## Ta3Ga2 [P4/mbm], Si-for-Ga substitution, 25% Si doping
PBE+SOC results
mean density of states in a window of roughly ±0.4 eV centred on EF: 0.310 states/eV per atom